SevenNet-0+D3(BJ) (machine-learned potential) run on Ga6AlP6As [R3m, No. 160] finished: elastic constant C44 = 25.13 GPa, Poisson's ratio (Hill average) = 0.339, Vickers hardness (empirical estimate) = 4.230 GPa, longitudinal speed of sound in a polycrystal = 5.307 km/s, transverse speed of sound in a polycrystal = 2.618 km/s, elastic Debye temperature = 319.8 K
optB88-vdW run on LaNiAl [P-6m2, No. 187] finished: elastic constant C44 = 11.64 GPa
SevenNet-l3i5 (machine-learned potential) run on SrNbPSe2 [P4/mmm] finished: elastic constant C44 = 5.63 GPa, Poisson's ratio (Hill average) = 0.387
PET-OMat-S (machine-learned potential) run on MnIr8 [I4/mmm, No. 139] finished: elastic constant C44 = 237.4 GPa, Poisson's ratio (Hill average) = 0.202, longitudinal speed of sound in a polycrystal = 5.066 km/s, transverse speed of sound in a polycrystal = 3.095 km/s, elastic Debye temperature = 419.9 K
EAM (force field) run on Co2NiAl3 [P3m1, No. 156] finished: elastic constant C44 = 36.89 GPa, Poisson's ratio (Hill average) = 0.290, longitudinal speed of sound in a polycrystal = 4.845 km/s, transverse speed of sound in a polycrystal = 2.637 km/s, elastic Debye temperature = 365.4 K
MACE-MPA-0 (machine-learned potential) run on CoRh2Pd2 [I4/mmm, No. 139] finished: elastic constant C44 = 118.3 GPa, Poisson's ratio (Hill average) = 0.310, longitudinal speed of sound in a polycrystal = 5.334 km/s, transverse speed of sound in a polycrystal = 2.796 km/s, elastic Debye temperature = 385.0 K
PET-OMat-S (machine-learned potential) run on W2IrPtNi2 [P4mm, No. 99] finished: elastic constant C44 = 139.8 GPa, Poisson's ratio (Hill average) = 0.317, longitudinal speed of sound in a polycrystal = 4.793 km/s, transverse speed of sound in a polycrystal = 2.482 km/s, elastic Debye temperature = 343.3 K
Stillinger-Weber (force field) run on Cd3Hg2S3Te2 [I-4m2, No. 119] finished: elastic constant C44 = 29.12 GPa, Poisson's ratio (Hill average) = 0.303, longitudinal speed of sound in a polycrystal = 3.600 km/s, transverse speed of sound in a polycrystal = 1.915 km/s, elastic Debye temperature = 209.3 K
MACE-MPA-0 (machine-learned potential) run on Ta3V3In2 [I4mm, No. 107] finished: elastic constant C44 = 80.95 GPa, Poisson's ratio (Hill average) = 0.326, longitudinal speed of sound in a polycrystal = 4.593 km/s, transverse speed of sound in a polycrystal = 2.334 km/s, elastic Debye temperature = 300.8 K
PET-OMat-S (machine-learned potential) run on HfPdCo [I4mm] finished: elastic constant C44 = 50.34 GPa, Poisson's ratio (Hill average) = 0.371, longitudinal speed of sound in a polycrystal = 4.029 km/s, transverse speed of sound in a polycrystal = 1.823 km/s, elastic Debye temperature = 244.2 K
MACE-MPA-0 (machine-learned potential) run on Co2IrAl4 [R-3m] finished: elastic constant C44 = 88.63 GPa, Poisson's ratio (Hill average) = 0.252, longitudinal speed of sound in a polycrystal = 6.317 km/s, transverse speed of sound in a polycrystal = 3.640 km/s, elastic Debye temperature = 505.1 K
EAM (force field) run on Ta2MoCo9 [R3m, No. 160] finished: elastic constant C44 = 52.94 GPa, Poisson's ratio (Hill average) = 0.370, longitudinal speed of sound in a polycrystal = 4.900 km/s, transverse speed of sound in a polycrystal = 2.225 km/s, elastic Debye temperature = 324.4 K
MACE-MPA-0 (machine-learned potential) run on Ba2BiSbO6 [R-3, No. 148] (remark: doubtful: the cell is unstable against strain in DFT) finished: elastic constant C44 = 49.08 GPa, Poisson's ratio (Hill average) = 0.338, longitudinal speed of sound in a polycrystal = 5.012 km/s, transverse speed of sound in a polycrystal = 2.481 km/s, elastic Debye temperature = 326.9 K
MACE-MPA-0 (machine-learned potential) run on BaCaPH [P63mc] finished: elastic constant C44 = 27.17 GPa, Poisson's ratio (Hill average) = 0.271, longitudinal speed of sound in a polycrystal = 4.463 km/s, transverse speed of sound in a polycrystal = 2.501 km/s, elastic Debye temperature = 277.6 K
EAM (force field) run on Au2Ag3 [R-3m, No. 166] finished: elastic constant C44 = 27.30 GPa, Poisson's ratio (Hill average) = 0.376, longitudinal speed of sound in a polycrystal = 3.428 km/s, transverse speed of sound in a polycrystal = 1.529 km/s, elastic Debye temperature = 200.4 K
PET-OMat-S (machine-learned potential) run on Ni2Au [P-3m1], on the lattice of Rh2Au finished: elastic constant C44 = 19.30 GPa, Poisson's ratio (Hill average) = 0.320, longitudinal speed of sound in a polycrystal = 2.946 km/s, transverse speed of sound in a polycrystal = 1.515 km/s, elastic Debye temperature = 203.2 K